With PBEsol on HSE06 geometries, we obtain for an Ir_i center in wurtzite gallium(III) nitride (space group P63mc) (charge +2, spin 1/2, about Cs symmetry, nucleus: Ga with 4 N at 1.95 to 1.97 Å, 3.64 Å from the atom with the most spin) (remark: this charge is never the stable one) a ⁶⁹Ga quadrupole coupling constant of -6.71 MHz and a Voronoi spin population of the atom of 0.001 electrons.